Calculated properties

DFT-HSE06 gives gold incorporated on the germanium sublattice in alpha-GeSe (Pnma) (remark: this charge state isn't settled) a r_min(Au–Se), charge state q = +1 of 2.52 angstrom and an off-center distance of the Au dopant, charge state +1 of 1.36 angstrom.